{"formula": "germanium", "sg": "Fd-3m, cubic", "case": "under equibiaxial tensile strain in the (110) plane, relaxed along the normal", "xc": "r²SCAN", "stored elastic energy when biaxially strained by 12% [meV per atom]": 260.1, "stored elastic energy when biaxially strained by 14% [meV per atom]": 334.6, "stored elastic energy when biaxially strained by 16% [meV per atom]": 412.0, "stored elastic energy when biaxially strained by 18% [meV per atom]": 489.9}
{"formula": "BN", "sg": "F-43m", "case": "in shear on (111) along [1-10], other stresses relaxed", "xc": "r²SCAN", "energy increase ΔE relative to the unsheared crystal at 1.4% shear strain [meV per atom]": 1.3, "energy increase ΔE relative to the unsheared crystal at 3.5% shear strain [meV per atom]": 8.1, "energy increase ΔE relative to the unsheared crystal at 7% shear strain [meV per atom]": 32.2, "energy increase ΔE relative to the unsheared crystal at 10.5% shear strain [meV per atom]": 71.8, "energy increase ΔE relative to the unsheared crystal at 14% shear strain [meV per atom]": 125.8, "energy increase ΔE relative to the unsheared crystal at 17.5% shear strain [meV per atom]": 192.9}
{"formula": "Si", "sg": "Fd-3m", "case": "ordered alloy with As on 1 of 32 Si sites, neutral Si31As cell of symmetry I-43m, in shear on (111) along [11-2], other stresses relaxed", "xc": "r²SCAN", "energy increase ΔE relative to the unsheared crystal at 21% shear strain [meV per atom]": 107.4, "energy increase ΔE relative to the unsheared crystal at 24.5% shear strain [meV per atom]": 143.5, "energy increase ΔE relative to the unsheared crystal at 28% shear strain [meV per atom]": 182.5, "energy increase ΔE relative to the unsheared crystal at 31.5% shear strain [meV per atom]": 222.8, "energy increase ΔE relative to the unsheared crystal at 35% shear strain [meV per atom]": 263.5, "energy increase ΔE relative to the unsheared crystal at 38.5% shear strain [meV per atom]": 305.3}
{"formula": "silicon(IV) oxide", "sg": "P3121, trigonal", "case": "alpha-quartz form, [2-1-13] tensile test, cell otherwise relaxed", "xc": "r²SCAN", "remark": "the indices depend on the axes' setting, which may be turned 180° about c from the usual one", "strain energy at 1% tensile strain [meV per atom]": 0.4, "strain energy at 2.5% tensile strain [meV per atom]": 2.5, "strain energy at 5% tensile strain [meV per atom]": 9.7, "strain energy at 6.2% tensile strain [meV per atom]": 14.7, "strain energy at 6.6% tensile strain [meV per atom]": 16.1, "strain energy at 6.9% tensile strain [meV per atom]": 17.4}
{"formula": "InP", "sg": "F-43m", "case": "in shear on (111) along [1-10], other stresses relaxed", "xc": "r²SCAN", "energy increase ΔE relative to the unsheared crystal at 1.4% shear strain [meV per atom]": 0.4, "energy increase ΔE relative to the unsheared crystal at 3.5% shear strain [meV per atom]": 2.6, "energy increase ΔE relative to the unsheared crystal at 7% shear strain [meV per atom]": 10.5, "energy increase ΔE relative to the unsheared crystal at 10.5% shear strain [meV per atom]": 23.3, "energy increase ΔE relative to the unsheared crystal at 14% shear strain [meV per atom]": 40.7, "energy increase ΔE relative to the unsheared crystal at 17.5% shear strain [meV per atom]": 62.2}
{"formula": "Si3N4", "sg": "P63/m", "case": "β-Si3N4-type structure, in shear on (11-20) along [0001], other stresses relaxed", "xc": "r²SCAN", "energy increase ΔE relative to the unsheared crystal at 21% shear strain [meV per atom]": 148.8, "energy increase ΔE relative to the unsheared crystal at 24.5% shear strain [meV per atom]": 198.8, "energy increase ΔE relative to the unsheared crystal at 26.2% shear strain [meV per atom]": 225.7, "energy increase ΔE relative to the unsheared crystal at 28% shear strain [meV per atom]": 253.4}
{"formula": "elemental ruthenium", "sg": "P63/mmc, hexagonal", "case": "one-dimensional strain normal to (11-20), laterally clamped", "xc": "r²SCAN", "strain energy at 1.2% tensile strain [meV per atom]": 3.4, "strain energy at 3% tensile strain [meV per atom]": 20.5, "strain energy at 6% tensile strain [meV per atom]": 75.7, "strain energy at 9% tensile strain [meV per atom]": 155.8}
{"formula": "cobalt disilicide", "sg": "Fm-3m, cubic", "case": "fluorite structure, uniaxial tension along [210], all other stress components relaxed", "xc": "r²SCAN", "remark": "past the first instability in r2SCAN", "strain energy at 12.5% tensile strain [meV per atom]": 91.2, "strain energy at 15% tensile strain [meV per atom]": 126.1, "strain energy at 17.5% tensile strain [meV per atom]": 164.7, "strain energy at 20% tensile strain [meV per atom]": 207.0, "strain energy at 22.5% tensile strain [meV per atom]": 253.4, "strain energy at 25% tensile strain [meV per atom]": 303.1}